r²SCAN predicts that an O atom (bonded to 1 In, 1 Ga and 1 Zn; 2.68 Å from the defect) at an O vacancy holding two H (charge 0; as two H on metals; the missing O was bonded to 2 Ga and 2 Zn; nearest metals Ga at 1.8 Å, Zn at 2.1 Å, Ga at 2.7 Å, Zn at 2.7 Å and Zn at 3.6 Å) in InGaZnO₄ (amorphous, low density, 5.24 g/cm³) (remark: such values missed their lab check; a learned potential made the glass; includes a lasting rearrangement of the glass) has a ¹⁷O C_Q of 5.39 MHz and an EFG asymmetry parameter η of 0.55.